DFT results

formula	space group	method	remark	net magnetization [Bohr magnetons per atom]
Co4 Ga1 Mn3	Im-3m	DFT-r2SCAN	-	1.51
V3GaC2	P63/mmc	DFT-r2SCAN	-	0.00
Ga1 Ir2 O24 Sr7 Ti6	P1	DFT-r2SCAN	-	0.00
Pd(IO3)2	Pbca	r2SCAN+rVV10	-	0.00
Al4 C4 Sn1	P6_3mc	r2SCAN+rVV10	-	0.00
Cd1 Te4 Zn3	P-43m	HSE06+D3	-	0.00
Cd3 O2 S1	Cmc2_1	DFT-HSE06	-	0.00
BaCoSi2	Cmcm	DFT-r2SCAN	-	0.00
Ag1 Cu1 Mg1 Sn1 Te4	I-4	r2SCAN+rVV10	-	0.00
Nd1 Ni2 Si2	I4/mmm	DFT-r2SCAN	4f moments left out	0.00
Mo3 Si4	I4/mmm	DFT-PBEsol	-	0.00
Ca3 Nb2 O8	I4_1/a	DFT-HSE06	-	0.00
Gd2 Se5 U1	Pnma	DFT-r2SCAN	the magnetic order is undecided	0.00
Ge2 Mg1 Tb2	P4/mbm	DFT-r2SCAN	4f moments left out	0.00
Y3AgN	Cmcm	DFT-r2SCAN	the magnetic order is undecided	0.27
ScHfSi2	Amm2	DFT-r2SCAN	-	0.00
Fe3Zn2	I4/mmm	DFT-r2SCAN	-	0.00
H4 I3 N1 Pb1	Pnma	r2SCAN+rVV10	-	0.00
Au7 Ga1 O32 Sr20	I-42m	r2SCANh	-	0.00
S6 Ti1 Zr1	Pm	r2SCAN+rVV10	-	0.00
Ba1 C1 F2 Mn1 O3	P6_3/m	r2SCAN+U	-	0.00
Hf1 P1 Zr1	Pnnm	DFT-r2SCAN	-	0.00
Ac1 Ir2	Fd-3m	DFT-r2SCAN	-	0.00
O4 Pb1 Sr3	Pm-3m	DFT-r2SCAN	-	0.00